Calculated properties

r2SCAN+rVV10 and r2SCAN gives chalcopyrite LiInSe2 (remark: signs depend on the cell's orientation) a d14 of 6.7 pC/N and a d36 of 9.2 pC/N. PBEsol + spin-orbit coupling predicts that orthorhombic BaIrAl2 [Cmcm, no. 63] has a total e–ph coupling constant of 0.42, a share of the total EPC constant due to the three lowest-frequency phonon branches of 24 %, a critical temperature for superconductivity of 0.35 K, a Tc^aniso of 0.35 K, a Tc (McMillan) of 0.43 K and an Allen–Dynes Tc of 0.43 K.